Simulation summary

[HSE06] 3C-CSi in No. 216, potassium dopant on a carbon site, charge +3 (remark: from a small supercell, whose images affect the defect strongly): isotropic on-site force constant of K = 6.2 eV/Å²